First-principles data

formula	system	functional	remark	log10(equilibrium coverage) of the molecularly adsorbed species at 250 °C, as a fraction of sites and with reactions neglected
bare Ru(0001)	trimethylaluminium adsorbed, 1.01 nm² cell, gas at 10 Pa	transition-state theory on r2SCAN+rVV10	-	0.0
bare Cu(111)	RuO4 adsorbed on a full inhibitor layer of trichloro(propyl)silane (bound by Si(nPr)Cl3 → SiC3H7Cl2* + Cl*; 2.0 per nm²), 1.48 nm² cell, gas at 10 Pa	transition-state theory on optB88-vdW//r2SCAN+rVV10	not checked against measurements; it binds more strongly between the inhibitors; with estimated vibrations	-5.6